Calculated properties

According to LAK, hexagonal NTi$_{2}$Zn (No. 194) (remark: doubtful: it includes the strain energy of another functional's geometry) has a ΔH$_{f}$ of -1.06 eV atom⁻¹. According to PBEsol, tetragonal CuRuTi$_{2}$ (No. 123) has a ΔH$_{f}$ of -0.40 eV atom⁻¹. According to SOGGA, triclinic CuPdSn$_{6}$ (No. 2) (remark: doubtful: it includes the strain energy of another functional's geometry) has a ΔH$_{f}$ of -0.14 eV atom⁻¹. According to PBEsol, orthorhombic Ag$_{2}$GeS$_{2}$Te (No. 36) has a ΔH$_{f}$ of -0.15 eV atom⁻¹. According to HSE06, tetragonal LuNbO$_{4}$ (No. 141) has a ΔH$_{f}$ of -3.21 eV atom⁻¹. At the rev-vdW-DF2 level, monoclinic ordered ZrS$_{0.8}$Se$_{1.2}$ (No. 12) shows a ΔH$_{f}$ of -1.50 eV atom⁻¹. According to SevenNet-0 (machine-learned potential), rhombohedral Te$_{3}$Ti$_{2}$ (No. 148) has a ΔH$_{f}$ of -0.77 eV atom⁻¹. According to r2SCAN, HfCu2 (I4/mmm) has a ΔH$_{f}$ of -0.12 eV atom⁻¹. According to WC, Ir3CuAl4 (I4/mmm) (I4/mmm order with 50% unlike pairs) (remark: doubtful: it includes the strain energy of another functional's geometry) has a ΔH$_{f}$ of -0.76 eV atom⁻¹. At the r2SCAN+rVV10 level, orthorhombic Co$_{3}$IrNi$_{2}$Ru$_{2}$ (No. 47) (remark: doubtful: it includes the strain energy of another functional's geometry) shows a ΔH$_{f}$ of 0.11 eV atom⁻¹. At the N12 level, rhombohedral Li$_{6}$Ta$_{7}$ (No. 166) shows a ΔH$_{f}$ of 0.46 eV atom⁻¹. According to SevenNet-l3i5 (machine-learned potential), tetragonal ordered Ir$_{3}$Sn$_{0.5}$Ge$_{0.5}$ (No. 125) has a ΔH$_{f}$ of -0.03 eV atom⁻¹. At the PET-OMat-S (machine-learned potential) level, tetragonal BCTa$_{4}$ (No. 127) shows a ΔH$_{f}$ of -0.35 eV atom⁻¹. At the GAM level, rhombohedral ordered Mo$_{0.5}$W$_{0.5}$B$_{2}$ (No. 166) (R$\bar{3}$m site ordering, fraction of unlike pairs = 14%) shows a ΔH$_{f}$ of -0.55 eV atom⁻¹. At the PET-OMat-S (machine-learned potential) level, orthorhombic Si$_{3}$Sr$_{2}$ (No. 63) shows a ΔH$_{f}$ of -0.39 eV atom⁻¹. According to TM, orthorhombic GeS$_{2}$Sc$_{2}$Te$_{2}$ (No. 25) (remark: doubtful: it includes the strain energy of another functional's geometry) has a ΔH$_{f}$ of -1.05 eV atom⁻¹. According to r2SCAN, rhombohedral HgPb$_{5}$SSe$_{5}$ (No. 146) has a ΔH$_{f}$ of -0.48 eV atom⁻¹. According to LDA, tetragonal Al$_{6}$IrLa (No. 123) has a ΔH$_{f}$ of -0.54 eV atom⁻¹. According to rSCAN, monoclinic CoGe$_{2}$Ni$_{3}$Si$_{2}$ (No. 6) (remark: doubtful: it includes the strain energy of another functional's geometry) has a ΔH$_{f}$ of -0.34 eV atom⁻¹. According to MACE-MPA-0 (machine-learned potential), CoAuAg4Sn6 (P-3m1) has a ΔH$_{f}$ of 0.00 eV atom⁻¹. According to PBEsol, tetragonal CrTi$_{2}$ (No. 139) has a ΔH$_{f}$ of 0.05 eV atom⁻¹. According to PBEsol, Zr3As (I-4) has a ΔH$_{f}$ of -0.79 eV atom⁻¹. According to HSE06, tetragonal CrLi$_{2}$O$_{4}$Sr (No. 121) has a ΔH$_{f}$ of -2.30 eV atom⁻¹. At the r2SCAN+D3(BJ) level, triclinic C$_{20}$H$_{13}$Br$_{2}$As (No. 2) shows a ΔH$_{f}$ of 0.01 eV atom⁻¹.